Simulation summary

Compound & Symmetry & Case & Functional & Remark & Result \\
\hline
tetragonal Zr$_2$PtZn (110) surface & P4mm, No. 99 & d$_{slab}$ = 4.7 Å & DFT-PBEsol & - & density of states N(E) averaged over approximately E$_F$ ± 0.2 eV 0.906 states/eV per atom \\
trigonal Zn$_2$SSe & P3m1, No. 156 & As incorporated on the Se sublattice (AsSe), doped with 25% arsenic and biaxially strained by +3% in the (0001) plane & DFT-PBEsol & - & calculated largest eigenvalue gap in the neighborhood of the Fermi level 0.999 eV; calculated energy gap between occupied and unoccupied states 0.000 eV \\
monoclinic MoSTe & Cm, No. 8 & vanadium incorporated on the Mo sublattice (site 1 of 3), site fraction 1/9 & PBE+D3(BJ) & - & substitutional energy 0.09 eV \\
monoclinic PbSnSeS & C2, No. 5 & - & rev-vdW-DF2 & doubtful: it includes the strain energy of another functional's geometry & ΔE$_{mix}$ vs. Pmm2 PbSnS$_2$ and Pmm2 PbSnSe$_2$ 6.338 meV atom⁻¹ \\